DFT results

r²SCAN predicts that C-doped GaAlAs2 (P-4m2, 3.12% of As sites substituted, 6.8×10²⁰ cm⁻³) (ordered alloy, periodic array of neutral dopants, at the undoped r2SCAN lattice, site symmetry mm2) (remark: not checked against measurements) has a mean nearest-neighbor distance of C of 2.039 Å, a shortest nearest-neighbor distance of C of 2.019 Å, a longest nearest-neighbor distance of C of 2.059 Å, a displacement of C from the lattice site of 0.03 Å and a mean nearest-neighbor distance of the replaced atom in the undoped host of 2.457 Å.